With r2SCAN meta-GGA, we obtain for scandium impurity at the CSL Σ5 (210)[001] symmetric tilt boundary in fcc rhodium (substitutional at the most open Rh site, one solute per 0.81 nm²) (remark: this method missed its lab check) a segregation energy from a substitutional site in bulk Rh (negative if bound) of -0.55 eV.
With ωB97M-V//ωB97X-D3(BJ), we obtain for the gas-phase dissociation CH3CHFCH3⁺ → iPr⁺ + F (parent molecule: 2-fluoropropane) (remark: not checked against measurements) a dissociation energy at 0 K of 1.39 eV.
With DFT (PBEsol), we obtain for Ce-alloyed polar Pca2₁ Hf$_{0.5}$Zr$_{0.5}$O$_2$ with Ce on 6.25% of cation sites ((111) film, +3% biaxial strain, Hf$_{15}$Zr$_{15}$Ce$_2$O$_{64}$ SQS cell, single domain, axis 1 = long axis, axis 3 ∥ P (fluorite reference)) (remark: not checked against measurements) a piezoelectric constant d33,f of a clamped film (along its normal) of 0.04 pm/V.
With r2SCAN+rVV10, we obtain for isolated K atom on substrate-free 1H-MoS$_2$ single layer with a same-side S vacancy pair on nearest-neighbour sites of the upper face (transition state for permeation through the layer) a deformation energy of the sheet of 7.03 eV.
Calculations on the gas-phase EI fragmentation MoO(OH)$_2$ + e⁻ → [Mo(OH)$_2$]⁺ + O + 2e⁻ with CCSD(T)//ωB97X-D3(BJ) (remark: not checked against measurements; some of this molecule's thresholds have a large triples correction; a ground state's spin is unsure) yield a thermochemical threshold energy at 0 K of 13.83 eV.
With transition-state theory on r2SCAN+rVV10, we obtain for the reaction [C4H12NSi]* + Ru(PhEt)(Et-chd) → [C4H12NSi]Ru(PhEt)* + Et-chd (Ru(PhEt)(Et-chd) = (1-ethyl-1,4-cyclohexadiene)(ethylbenzene)ruthenium) at a full inhibitor layer of bis(dimethylamino)dimethylsilane (bound by SiMe2(NMe2)2 + H* → SiC4H12N* + C2H7N; 0.7 per nm²) on methylated amorphous SiO$_2$ with 2.8 Si-CH$_3$/nm² and 1.4 OH/nm² (model of SiOCH) (cell footprint 1.45 nm², gas pressure set to 10 Pa) (remark: not checked against measurements; from a constrained structure, not a true saddle; one patch of a glass that a learned potential made; other bonds change too; the slab may have a lower form; with estimated vibrations) a log10 of the net rate per site in s⁻¹, ignoring competing reactions (150 °C) of -29.1, a log10 of the net rate per site in s⁻¹, ignoring competing reactions (250 °C) of -24.0 and a log10 of the net rate per site in s⁻¹, ignoring competing reactions (350 °C) of -20.6.
With ωB97M(2)//PBE0-D3(BJ), we obtain for the gas-phase reaction LaCp3(PH3) → LaCp3 + PH3 (remark: not checked against measurements) a bond dissociation enthalpy at 298 K of 50.7 kJ/mol.
Calculations on the reaction Al(C2H5)3Cl* + RuCl3* → Al(C2H5)2Cl* + Ru(C2H5)Cl3* on Al-terminated RuAl(100) with rev-vdW-DF2 (remark: this method missed its lab check; a pose with a barely broken bond is lower; a bond is so stretched that an adsorbate may be little more than its pieces; close to its periodic image, so may depend on the cell's size; the barrier may be far too high, as the path may not begin at the reactant's lowest pose; only an estimate, as no saddle converged) yield an activation barrier from the separately adsorbed reactants of 0.90 eV.
With one-shot HSE06 on r2SCAN+rVV10 orbitals and geometries, we obtain for an isolated slab with 5 metal-atom layers built from bulk P21/c ZrO$_2$ in the ($\bar{1}$11) orientation (after adsorption of 2 H$_2$O per 44 Å² on each of the two surfaces) (remark: not checked against measurements) an energy relative to the bulk monoclinic (P21/c) phase and free H2O at 0 K of 60.9 meV per cation.
Calculations on the reaction Nb-O + H2O → Nb-OH + H-O of one molecule with one Nb-O bond in Nb$_2$O$_5$ glass (at one Nb–O–Nb bridge of 110° chosen for a low-energy transition state and product, scissile bond 1.86 Å, 5 O around the attacked Nb, 2 Nb around the leaving O) with r2SCAN+rVV10 (remark: a learned potential made the glass; other bonds change too; the attacked bond doesn't fully break; counted from a lower form of the glass) yield a zero-point correction to the transition-state energy (relative to the free gas and the empty glass) of -0.02 eV and a zero-point correction to the reaction energy (from the free gas and the empty glass) of 0.10 eV.
Calculations on the gas-phase reaction Si(CH3)3(OCH3) + Si(NH2)4 → Si(CH3)3(NHSi(NH2)3) + CH3OH (second reactant: a molecular model of an amino group; surface modeled: silicon nitride) with transition-state theory with Eckart tunneling on PW6B95-D3(BJ)//ωB97X-D3(BJ) (remark: not checked against measurements) yield a log10 of the rate constant in cm³ molecule⁻¹ s⁻¹ (100 °C, high-pressure limit) of -34.8, a log10 of the rate constant in cm³ molecule⁻¹ s⁻¹ (200 °C, high-pressure limit) of -30.8, a log10 of the rate constant in cm³ molecule⁻¹ s⁻¹ (300 °C, high-pressure limit) of -28.1 and a log10 of the rate constant in cm³ molecule⁻¹ s⁻¹ (400 °C, high-pressure limit) of -26.3.
Calculations on a pair made of a N monovacancy and the H interstitial in beta-silicon nitride (P6$_3$/m, #176) (charge -3, spin 1/2, on the N site with 3 Si at a mean 1.74 Å, about Cs symmetry, nucleus: Si with 1 H at 1.57 Å, 3 N at 1.96 to 2.06 Å and 2 Si at 2.38 Å, with the most spin) with r2SCAN on HSE06 geometries yield a net spin on the atom (in its Voronoi cell) of 0.205 electrons.